Calculated properties

evGW@r2SCAN predicts that Rb4KH5 (R-3m) has a calculated direct band gap of 6.420 eV.
TASK gives GaAl4P4As (R3m) (on the lattice of GaAl4P4Sb) a calculated direct band gap of 2.645 eV.
DFT-LDA predicts that NaCuS (P63/mmc) has a calculated direct band gap of 0.433 eV.
r2SCAN meta-GGA gives K3P (P63/mmc) (+1.2% biaxial strain in the (0001) plane) a calculated direct band gap of 0.652 eV.
DD-r2SCANH gives BeMgCd2Te4 (P-42m) (+1.6% biaxial strain in the (001) plane) a calculated direct band gap of 2.711 eV.
HSE06 hybrid DFT gives Sr4SbCl5 (Immm) (on the lattice of Ba4SbCl5) a calculated direct band gap of 2.250 eV.
When Pb0.8Sn0.2Te (alloy, Fm-3m) is measured, the band gap is 0.21 eV (300 K, p-type, electrolyte contact, near-surface region, capacitance-voltage extrapolation). HSE06 hybrid DFT gives Pb4SnTe5 (R-3m) a calculated direct band gap of 0.978 eV.
HSE06 hybrid DFT gives LiScNiSi (F-43m) a calculated direct band gap of 1.391 eV.
GW (G0W0 from r2SCAN) predicts that Mg3ZnO4 (Pm-3m) (-1.5% uniaxial strain along [111]) has a calculated direct band gap of 5.998 eV.
AM05 predicts that Cs2SnF6 (P-3m1) has a calculated direct band gap of 5.761 eV.
GW (G0W0 from PBEsol) predicts that ScIn2AlN4 (R3m) has a calculated direct band gap of 2.501 eV.
evGW@r2SCAN gives MgS2 (Pa-3) (-1% biaxial strain in the (001) plane) a calculated direct band gap of 4.777 eV.
HISS gives AgAuN4Te2 (P-1) (+0.75% uniaxial strain along [010]) a calculated direct band gap of 1.238 eV.
HISS gives Ca4ZnO5 (I4) (+3.6% shear strain between [001] and [110]) a calculated direct band gap of 5.922 eV, an elastic strain energy of 4.161 meV atom⁻¹ and a shearing stress of 2.864 GPa.
LC-ωPBE predicts that La2Y2O4TeSe (Amm2) has a calculated direct band gap of 7.565 eV.
LDA (VWN) predicts that ScInN2 (I41/amd) (at 2.5 GPa) has a calculated direct band gap of 1.739 eV.
rVV10 gives 1T-HfS2 (P-3m1) (+3% shear strain between [1-100] and [11-20]) a calculated direct band gap of 1.734 eV.
Measurements on unstrained ZnO (P63mc) find a band gap of 3.2 eV (bulk). optB88-vdW predicts that wurtzite ZnO (P63mc) (+1% uniaxial strain along [1-100], other dimensions held) has a calculated direct band gap of 0.935 eV.
In the lab, unstrained PtS (P42/mmc) shows a band gap of 0.64 eV (thermal gap). HSE06 hybrid DFT gives cooperite (PtS) (+2.25% shear strain between [110] and [001]) a calculated direct band gap of 1.761 eV.
LDA (VWN) gives Mg2Cd3S5 (R-3m) a calculated direct band gap of 1.133 eV.
HSE06 hybrid DFT predicts that LiMgH3 (R3c) (+2.25% shear strain between [11-20] and [1-100]) has a calculated direct band gap of 5.434 eV.
r2SCANh gives Mg3BeTe4 (P-43m) a calculated direct band gap of 3.486 eV.
HSE06 hybrid DFT predicts that PbMg3SeTe3 (P3m1) (on the lattice of HgMg3SeTe3) has a calculated direct band gap of 2.216 eV.
r2SCAN+D3(BJ) predicts that AgBSe2 (Cc) has a calculated direct band gap of 1.842 eV.